- TiW₂Mo₄Al in R3m, #160, -1% axial strain in the [0001] direction: GGA-PBEsol average DOS within approximately ±0.4 eV of the Fermi level 0.814 states/eV per atom, strain energy 1.431 meV/atom, stress along the uniaxial loading direction (positive for tension) -2.824 GPa
- Ti4BC in Imma: MS-B86bl average DOS within approximately ±0.4 eV of the Fermi level 0.643 states/eV per atom
- Mn₂Rh₅Cu in I4/mmm, #139, pressure: 8 GPa: r²SCAN (remark: not the ground state) average DOS within approximately ±0.4 eV of the Fermi level 1.043 states/eV per atom, spin polarisation of the electronic states near the Fermi level -3.00 %, maximum local spin moment 3.549 Bohr magnetons
- Pt₂PdSe₆ in P3̄1m, #162, P3̄1m-ordered, unlike-pair fraction 33%: r2SCAN+D3(BJ) average DOS within approximately ±0.4 eV of the Fermi level 0.289 states/eV per atom, configurational energy relative to the ordered P3̄1m structure containing 67% unlike pairs 3.611 meV/atom
- TaMo₂PtSe₈ in P2/m, #10: rev-vdW-DF2 average DOS within approximately ±0.4 eV of the Fermi level 0.609 states/eV per atom
- FeAl₅ in P6̄2m, #189, spin polarization neglected: WC average DOS within approximately ±0.4 eV of the Fermi level 0.495 states/eV per atom
- Hf₄PtSe₅Te₅ in P3m1, #156: r2SCAN+rVV10 average DOS within approximately ±0.4 eV of the Fermi level 0.184 states/eV per atom
- MnV₅B₈ in C2, #5: TASK average DOS within approximately ±0.4 eV of the Fermi level 0.319 states/eV per atom, spin polarisation of the electronic states near the Fermi level 2.94 %, maximum local spin moment 2.801 Bohr magnetons
- ordered ScSi₀.₂₅Ge₀.₇₅ in P1̄, #2, P1̄-ordered, unlike-pair fraction 50%: DFT-LDA average DOS within approximately ±0.4 eV of the Fermi level 0.537 states/eV per atom
- NbPd₃Ge₂ in P6₃/mmc, #194: r²SCAN average DOS within approximately ±0.4 eV of the Fermi level 0.667 states/eV per atom
- IrIn₂BiO₈ in Cmmm, #65, +0.8% (001) biaxial strain: BEEF-vdW average DOS within approximately ±0.4 eV of the Fermi level 0.207 states/eV per atom, spin polarisation of the electronic states near the Fermi level 20.36 %, maximum local spin moment 1.002 Bohr magnetons
- Ag₃CuBr₈ in R3̄m, #166, pressure: 1 GPa: GFN1-xTB (tight binding) average DOS within approximately ±0.4 eV of the Fermi level 0.741 states/eV per atom
- LuSe₅ in Cmcm, #63, pressure: 3 GPa: TASK average DOS within approximately ±0.4 eV of the Fermi level 0.403 states/eV per atom
- OsSn₂ in Fmmm, #69, same cell size and shape as FeSn₂: GGA-PBEsol average DOS within approximately ±0.4 eV of the Fermi level 0.691 states/eV per atom
- In2AlSb3 in Fmmm: HLE17 (remark: doubtful: the cells may differ in a second way, such as a distortion that only some of them made, so their differences needn't come from the stated change) average DOS within approximately ±0.4 eV of the Fermi level 0.566 states/eV per atom
- W2Ru4IrPt in C2, Amm2 order: SG4 average DOS within approximately ±0.4 eV of the Fermi level 0.559 states/eV per atom
- Mg₃CdIr₄Rh₄Al₄ in P4̄3m, #215: HSE (remark: doubtful) average DOS within approximately ±0.4 eV of the Fermi level 0.196 states/eV per atom
- hexagonal tantalum diboride: rMS-RPBEl average DOS within approximately ±0.4 eV of the Fermi level 0.332 states/eV per atom
- W₂MoReSe₈ in Imm2, #44, +3% (010) biaxial strain: vdW-DF3-opt1 average DOS within approximately ±0.4 eV of the Fermi level 0.304 states/eV per atom
- C₈H₆As₂O₂Te₄ in P1̄, #2, pressure: 1.5 GPa: HSE06+D3(BJ) average DOS within approximately ±0.4 eV of the Fermi level 0.075 states/eV per atom
- CaNi₂O₃ in Immm, #71: GGA-PBEsol average DOS within approximately ±0.4 eV of the Fermi level 0.455 states/eV per atom, spin polarisation of the electronic states near the Fermi level -4.10 %, maximum local spin moment 1.407 Bohr magnetons
- Au2SnBi in Amm2: r²SCAN (remark: doubtful) average DOS within approximately ±0.4 eV of the Fermi level 0.388 states/eV per atom
- Ni6InGaN in P42/mmc: r²SCAN average DOS within approximately ±0.4 eV of the Fermi level 0.590 states/eV per atom, total energy with respect to the F4̄3m-ordered phase -13.13 meV/atom
- IrIn2 in Fddd, -1.5% biaxial strain in the (001) plane: HSE average DOS within approximately ±0.4 eV of the Fermi level 0.377 states/eV per atom, strain energy 7.191 meV/atom, mean biaxial stress (tension positive) -3.906 GPa
- Si₉C₇ in R3m, #160, pressure: 1 GPa: r2SCAN+rVV10 (remark: doubtful) average DOS within approximately ±0.4 eV of the Fermi level 0.210 states/eV per atom
- MoVTe₄ in P3̄m1, #164: rev-vdW-DF2 average DOS within approximately ±0.4 eV of the Fermi level 0.365 states/eV per atom, spin polarisation of the electronic states near the Fermi level -14.15 %, maximum local spin moment 0.841 Bohr magnetons
- Sr₄In₂Zn₆Sn₃Ge₅ in Fmm2, #42, +0.75% (001) biaxial strain: HISS average DOS within approximately ±0.4 eV of the Fermi level 0.147 states/eV per atom
- Zr₃HfSe₂Te₆ in P2/m, #10, -2.4% (010) biaxial strain: v2-sregTM average DOS within approximately ±0.4 eV of the Fermi level 0.256 states/eV per atom
- HfVSn2S8 in P3m1, no spin: r2SCAN+D3(BJ) average DOS within approximately ±0.4 eV of the Fermi level 0.339 states/eV per atom
- ordered Zr₀.₅Ti₀.₅N in P2/m, #10: r²SCAN average DOS within approximately ±0.4 eV of the Fermi level 0.431 states/eV per atom, total energy with respect to the C2-ordered phase 18.71 meV/atom
- ZrTiWTe₆ in P312, #149: r2SCAN+rVV10 average DOS within approximately ±0.4 eV of the Fermi level 0.577 states/eV per atom
- Y₉In₃O₂ in P3̄m1, #164: optB88-vdW average DOS within approximately ±0.4 eV of the Fermi level 0.800 states/eV per atom